Computed values

LC-ωPBE gives AgBHg₂Se₄ in I4̄ (+1.6% biaxial strain parallel to (001)) a computed direct gap Eg,dir of 4.949 eV.

r2SCAN gives K2YBiSeS3 in Pm an effective mass of electrons of 0.42 m₀.

MACE-MPA-0 (machine-learned potential) predicts that Ba₂Mg₂OP₂ in I4/mmm has a C44 of 26.06 GPa, a Poisson's ratio νH in the Hill approximation of 0.225, a vL (polycrystal) of 4.625 km s⁻¹, an aggregate shear-wave velocity VS of 2.755 km s⁻¹ and a ΘD (elastic) of 323.0 K.

r2SCAN predicts that LaLuO₆SiZn in R3 (remark: doubtful) has a directional harmonic mean hole mass ⟨1/mh*⟩⁻¹ of 2.136 m₀.

PBEsol gives Al₂AsBi₃GaIn in Pm a bulk modulus B of 45 GPa.

LDA gives Al₄As₄BiIn in R3m a V/N of 25.3 A^3/atom.

vdW-DF3-opt2 gives the Zr-Ni compound Zr₅Ni₃ in P4/mmm a computed VBM–CBM gap of 0.00 eV.

PET-OMat-S+D3(BJ) (machine-learned potential) gives ZnAl2Se4 in I-4 a ΔEf of -0.80 eV/atom.